{"compound": "Au(111) (clean surface)", "system": "ordered monolayer of the carboxylic acid C3H6O2 (R-COOH → RCOO* + ½ H2, R = ethyl), 3.92 molecules per nm², 2 per cell", "method": "optB88-vdW on rev-vdW-DF2 geometries", "remark": "not checked against measurements; noisy by about 0.05 eV; without the herringbone reconstruction", "work function of the uncoated surface [eV]": 5.50}
{"compound": "Al(111) (clean surface)", "system": "ordered monolayer of the phosphonic acid C6H7O3P (R-PO(OH)2 → RPO3* + H2, R = phenyl), 4.15 molecules per nm², 2 per cell", "method": "optB88-vdW on rev-vdW-DF2 geometries", "remark": "not checked against measurements; noisy by about 0.05 eV", "work function of the uncoated surface [eV]": 4.21}